Calculated properties

Compound & Case & Functional & Remark & Quadrupole coupling C_Q of ¹⁷O [MHz] \\
\hline
InGaZnO₄ (amorphous) & O atom (bonded to 1 In, 1 Ga and 2 Zn; 3.01 Å from the defect) at an O vacancy (charge +2; the missing O was bonded to 1 In, 1 Ga and 1 Zn; nearest metals Ga at 2.3 Å, In at 2.5 Å, Zn at 2.7 Å, Ga at 2.7 Å and Ga at 3.2 Å) & HSE06 on r2SCAN geometries & such values missed their lab check; a learned potential made the glass & -3.32 \\